{"formula": "amorphous multicomponent oxide with In, Ga and Zn cations in a mole ratio of 1:3:2", "case": "In atom (neighbours O at 2.10, 2.12, 2.15 and 2.21 Å; H at 1.80 Å; nearest metal Zn at 3.03 Å; 1.8 Å from the defect) at an O vacancy with one H 2.4 Å away (charge 0; as H on metal; the missing O was bonded to 2 In, 1 Ga and 1 Zn; the metals nearest to the vacant site are In at 2.0 Å, In at 2.1 Å, Ga at 2.2 Å, Zn at 2.5 Å and Zn at 3.6 Å)", "xc": "LAK on r2SCAN geometries", "remark": "not checked against measurements; a learned potential made the glass; the isotropic part lacks core polarization; this form is never the stable one in HSE06", "Fermi contact term for ¹¹⁵In [MHz]": 88.0, "principal hyperfine parameter Aii of ¹¹⁵In (smallest in magnitude) [MHz]": 80.0, "A_mid(¹¹⁵In) (hyperfine principal value of intermediate magnitude) [MHz]": 80.0, "A_max(¹¹⁵In) (hyperfine principal value of largest magnitude) [MHz]": 102}
{"formula": "NbC", "sg": "Fm-3m", "case": "Ni migration by the interstitial mechanism", "xc": "PBEsol on r2SCAN geometries", "remark": "not checked against measurements; the ideal crystal is unstable in this method", "migration energy for three-dimensional diffusion [eV]": 2.61, "highest saddle-point energy along the Ni diffusion path relative to bulk Ni [eV]": 6.44}